[r2SCAN+rVV10] monoclinic bismuth diselenide (C2/m, no. 12), (001)-oriented surface: semilocal electron affinity = 4.10 eV, semilocal ionisation energy = 4.97 eV
[r2SCAN+rVV10] monoclinic LiTl3O2 (lithium thallium oxide) (C2/m, no. 12), (100)-oriented surface (remark: about 0.5 eV more on a face of like energy): semilocal electron affinity = 3.85 eV, semilocal ionisation energy = 4.79 eV
[r2SCAN+rVV10] trigonal HgAs2 (mercury arsenide) (P-3m1, no. 164), (0001)-oriented surface: semilocal electron affinity = 4.39 eV, semilocal ionisation energy = 4.84 eV
[DFT-r2SCAN] epsilon-Ag2V4O11 (C2/m), (100) surface: semilocal electron affinity = 6.15 eV, semilocal ionisation energy = 7.21 eV
[r2SCAN+rVV10] tetragonal AcNbO4 (actinium niobium oxide) (I41/a, no. 88), (001)-oriented surface: semilocal electron affinity = 2.17 eV, semilocal ionisation energy = 7.11 eV
[r2SCAN+rVV10] AgBi5Nb4O18 (Cm), (010) surface (remark: from the mean of two faces 1.6 eV apart): semilocal electron affinity = 3.21 eV, semilocal ionisation energy = 5.60 eV
[r2SCAN+rVV10] Sr4LaO(BO3)3 (Cm), (010) surface (remark: from the mean of two faces 0.4 eV apart; a learned potential puts a cut that couldn't be used 0.27 J/m² lower): semilocal electron affinity = 0.89 eV, semilocal ionisation energy = 5.46 eV
[r2SCAN+rVV10] GdO(NO2) (Aem2), (100) surface: semilocal electron affinity = 4.47 eV, semilocal ionisation energy = 7.04 eV
[r2SCAN+rVV10] rhombohedral TlSmTe2 (thallium samarium telluride) (R-3m, no. 166), (0001)-oriented surface (remark: 4f levels left out): semilocal electron affinity = 2.79 eV, semilocal ionisation energy = 3.49 eV
[r2SCAN+rVV10] rhombohedral RbSnF3 (rubidium tin fluoride) (R-3, no. 148), (0001)-oriented surface (remark: about 0.8 eV less on a face of like energy): semilocal electron affinity = 1.29 eV, semilocal ionisation energy = 5.44 eV
[DFT-r2SCAN] catangasite (CTGS), (10-10)-oriented surface: semilocal electron affinity = 3.25 eV, semilocal ionisation energy = 7.98 eV
[r2SCAN+rVV10] trigonal AlGeO3 (P-31m, no. 162), (0001)-oriented surface: semilocal electron affinity = 2.34 eV, semilocal ionisation energy = 6.51 eV